1. antimony-doped HfO₂ in the polar Pca2_1 phase, Sb on 18.8% of cation sites with compensating V_O on 4.69% of O sites, cell and ions relaxed to zero stress, single Hf₂₆Sb₆O₆₁ SQS cell: HSE06 (remark: not checked against measurements) calculated E_gap (counting any defect levels) 3.60 eV
2. dissociation of ZrOCl into ZrCl and O in the gas phase: r2SCAN-D4//ωB97X-D3(BJ) (remark: not checked against measurements; a ground state's spin is unsure) bond dissociation energy at 0 K 7.82 eV
3. pristine TiN (100) facet, F atom (bonded to Ti of the surface; one of 3 alike) of reacted NF3 (split into N (on N and Ti) and 3 × F (on Ti)), θ = 0.86 nm⁻²: r2SCAN ΔSCF on r2SCAN+rVV10 geometries (remark: not checked against measurements; other products may be lower) ΔBE(F 1s) vs. F bonded to N in NF₃(g) (adsorbate-free surface work function Φ added) -8.13 eV, initial-state part of BE(F 1s) + Φ(adsorbate-free surface) − BE(1s of N-bonded F in NF₃ gas) -4.84 eV, screening term in ΔEB(F 1s) relative to N-bound F in NF₃(g), with the adsorbate-free work function φ added to the Fermi-referenced EB -3.29 eV
4. α-quartz SiO2 (P3221), interstitial Ag, charge +2, spin 1/2, about C2 symmetry, nucleus: Si with 4 O at 1.57 to 1.69 Å, 2.88 Å from the atom with the most spin, mean of 2 alike: DD-PBE0 on HSE06 geometries (remark: the isotropic part lacks core polarization) Fermi-contact hyperfine coupling a for silicon-29 6.57 MHz, silicon-29 dipolar hyperfine coupling constant (A∥ − A_iso)/2 0.35 MHz
5. gas-phase reaction W(NtBu)2(OMe)2 → W(NtBu)2(OMe) + OMe: PBE0-D3(BJ) (remark: not checked against measurements) BDE at 298 K 404.7 kJ/mol, entropy change of the reaction at 298 K and 1 bar 188 J/(mol K)
6. underdense amorphous InGaZnO₄ of density 5.53 g/cm³, Ga atom (neighbours O at 1.79, 1.85, 1.85 and 1.91 Å; nearest metal Ga at 3.13 Å; 4.39 Å from the defect) at an O vacancy (charge +1; the missing O was bonded to 1 In and 2 Ga; nearest metals Ga at 1.7 Å, In at 1.8 Å, Ga at 2.5 Å, Zn at 3.4 Å and In at 3.4 Å): LAK on r2SCAN geometries (remark: a learned potential made the glass; this form is never the stable one in HSE06) s-orbital spin population in the atom's PAW sphere 0.003 electrons, spin-up minus spin-down p occupancy of the atom's PAW sphere 0.003 electrons, d-projected spin population within the atomic PAW sphere 0.002 electrons
7. amorphous In-Ga oxide (In:Ga = 1:1), Ga atom (bonded to 4 O; to 5 O without the defect; 3.56 Å from the defect) at an O vacancy holding one H (charge +1; as H on metal; the missing O was bonded to 2 In and 1 Ga; nearest metals Ga at 1.7 Å, In at 2.1 Å, In at 2.8 Å, Ga at 3.1 Å and Ga at 3.2 Å): r2SCAN (remark: such values missed their lab check; a learned potential made the glass) gallium-71 quadrupolar coupling C_Q -17.9 MHz, quadrupole asymmetry parameter η 0.42
8. amorphous Ru₇₂B₂₈ with one added Al atom, geometry-optimized from the largest cavities, site average: r2SCAN (remark: this method missed its lab check; a learned potential made the glass; other atoms move most in some hops; single hops understate the barrier to diffusion) smallest single-jump activation barrier 1.98 eV
9. tungstenite (WS₂) (P6₃/mmc, hexagonal), V_S–Hᵢ pair, 2H polytype, at the measured lattice, charge +1, C3v symmetry, local vibrational mode: the 2nd highest of 2, 2-fold degenerate: r2SCAN fractional contribution of the defect's hydrogen atom to the kinetic energy of the mode 0.99
10. β-Si3N4(0001) with 6.0 OH and 6.0 NH per nm², etch step (*N)SiF3 + HF(g) + NH3(g) → *NH + NH3(g) + SiF4(g) (HF breaking the last Si-N back bond, with NH3 as the proton's relay; once the site has reacted with 2 HF), 1.50 nm² cell: r2SCAN+rVV10 (remark: the surface is metastable, as it has a lower form) zero-point energy difference, transition state minus isolated reactants 0.12 eV, zero-point energy correction to the reaction energy from separated reactants to separated products 0.09 eV
11. amorphous In-Ga-Zn oxide (In:Ga:Zn = 2:1:2), random atom, defect-free: LAK ΔSCF on r2SCAN geometries (remark: not checked against measurements; a learned potential made the glass) Zn 2p core-level shift (CLS) from the mean Zn 2p BE of the defect-free film, minimum across 8 sites -0.24 eV, Zn 2p core-level binding energy shift relative to the Zn average in the defect-free film (maximum over 8 sites) 0.46 eV, site-to-site variation (1σ) in the Zn 2p core-level shift across 8 sites 0.23 eV, mean Zn 2p core-level binding-energy shift over the 5 sites bonded to 4 O (relative to the Zn mean in the defect-free film) 0.00 eV, mean Zn 2p core-level binding-energy shift over the 3 sites bonded to 5 O (relative to the Zn mean in the defect-free film) 0.05 eV
12. intermediate complex in the ligand exchange ScBr₃ + Al(CH₃)₂Cl → ScBr₂Cl + Al(CH₃)₂Br in the gas phase, singlet state, old and new bonds both present: ωB97X-D3(BJ) relative entropy at 298 K and 1 bar (vs. separated reactants) -172.6 J/(mol K), Σq_Hirshfeld (atoms of reactant 1) -0.04 e
13. GaP, substitutional technetium impurity at the gallium site, spin magnetic moments of 1 and 0 μB in charge states +1 and 0, respectively: r2SCAN + one-dimensional multiphonon theory with HSE06 coupling (remark: other routes probably dominate; such values missed their lab check badly, and real capture can be far faster) direct nonradiative multiphonon hole capture cross section at T = 300 K, initial charge state 0 6e-18 cm²
14. free-standing HfO₂ slab (parent phase: polar orthorhombic Pca21, orientation: (001), cation layers: 12), P along [001], double-sided H₂O adsorption (2 per face) with 1 H⁺ removed at P+ and re-adsorbed at P−, all per 26 Å² cell: r2SCAN+rVV10 (remark: not checked against measurements) polar displacement at the film center normalized to the bulk value (along the bulk polar direction) 109 %, abs. IP polar displacement, cations vs. anions, film center 0.002 Å, mid-film polar displacement δz (cations relative to anions, z toward the positive face) 0.312 Å
15. bare NiSi(010), in the setting Pnma, whose b is the shortest axis, Cl atom (bonded to Si of the surface; Cl-surface Si 2.12 Å) of reacted GeCl4 (split into Cl3Ge (on Ni and Si) and Cl (on Si)), coverage 0.89 per nm²: r2SCAN ΔSCF on r2SCAN+rVV10 geometries (remark: not checked against measurements; the thin slab distorts; the surface is metastable, as it has a lower form; other products may be lower) ΔBE(Cl 2p3/2) vs. Cl bonded to Ge in GeCl₄(g) (adsorbate-free surface work function Φ added) -3.16 eV, initial-state part of BE(Cl 2p3/2) + Φ(adsorbate-free surface) − BE(2p3/2 of Ge-bonded Cl in GeCl₄ gas) -0.70 eV, screening term in ΔEB(Cl 2p3/2) relative to Ge-bound Cl in GeCl₄(g), with the adsorbate-free work function φ added to the Fermi-referenced EB -2.46 eV
16. F on O's site in amorphous In-Ga-Zn oxide (In:Ga:Zn = 1:2:1), Fermi level at the conduction band minimum, against ½F2 and ½O2: HSE06 (remark: a learned potential made the glass; not checked against measurements; some of its traps are shallow in r2SCAN, and may ionise in a larger cell) root-mean-square deviation of the formation energy from its site average, charge -1 0.35 eV
17. gas-phase reaction Ga(NMe2)2(OiPr) → Ga(NMe2)(OiPr) + NMe2: a collision-limit estimate on CCSD(T)//PBE0-D3(BJ) (remark: not checked against measurements) upper-limit estimate of log10(k∞ / s⁻¹) at T = 200 °C -14.7, upper-limit estimate of log10(k∞ / s⁻¹) at T = 300 °C -8.8, upper-limit estimate of log10(k∞ / s⁻¹) at T = 400 °C -4.6
18. a-In–Ga–Zn–O with cation ratio In:Ga:Zn = 2:1:1, O atom (bonded to 2 In and 2 Zn at 1.96 to 2.22 Å), quenched, defect-free, sample ID 3: LAK on r2SCAN geometries (remark: such values missed their lab check; a learned potential made the glass) ¹⁷O QCC (C_Q) 2.15 MHz
19. F_i at the fcc Cu asymmetric Σ75 (3 -4 0)/(2 -11 10) GB (52.2° misorientation), 62 sites prescreened with a machine-learned potential, this one at rank 3 from the most stable, 1.04 solute atoms per square nanometre: r2SCAN (remark: not checked against measurements; may depend on the cell's size) energy change on moving the solute from its most stable site in bulk Cu to this site (negative if bound) -1.15 eV
20. Sn₆Ru₃Ba (Cmcm, orthorhombic), crystal structure from r2SCAN, cell edges c, a, b in order of increasing length: HSE06 + Boltzmann transport with a constant mean free path (remark: the same calculation in r2SCAN missed its lab check; so anisotropic that a polycrystal's value can lie far from the mean) effective carrier density derived from the magnitude of the averaged Hall coefficient at 295 K 0.606 ×10²² cm⁻³, μH(295 K) per nm of mean free path 2.74 cm2/V·s
21. bare Co(0001) vs. a-SiO₂ (4.1 OH/nm²), initial uptake of MoCl5 after the inhibitor acetylacetone (enol) (100 Pa; a full layer wherever it stays), precursor supplied at 10 Pa: transition-state theory on optB88-vdW//r2SCAN+rVV10 (no better than guessing on published processes) (remark: r2SCAN+rVV10 missed its lab check on sticking probabilities; first steps on ideal surfaces, not a film's selectivity; one patch of a glass that a learned potential made; the slab has a lower form; this approach missed its lab check on selectivity; uptake on Co(0001) is rough; uptake on SiO2 may be too low) log10 of the Co(0001)/SiO₂ uptake rate ratio at 550 °C 1.0
22. wz-AlN alloyed with P at an anion fraction of 8.33%, supercell of Al₄₈P₄N₄₄, σij = 0 for all components: r2SCAN open-circuit longitudinal sound velocity along the c axis 10.94 km s⁻¹
23. the reaction Rh(C2H4)2(Cp)* → Rh(C2H4)(Cp)* + C2H4* on Al/Rh-terminated RhAl(110): harmonic transition-state theory on RPBE//rev-vdW-DF2 (remark: only an estimate, as no saddle converged) log₁₀(k_−1/s⁻¹), reverse step, per site with θ = 1 for each reacting adsorbate, T = 300 °C -2.1, log10 of the probability of reaction per surface impingement from the gas at 300 °C -16.5
24. Ge, point defect Pd_Ge: G0W0@r2SCAN + r2SCAN relaxation energies (remark: an unsure finite-size correction; spin-orbit coupling matters here, and is left out; less sure for a partly filled d or f shell; a charge may not be stable; not converged with the cell's size; not checked against measurements) transition level ε(-1/-2) measured from the VBM 0.82 eV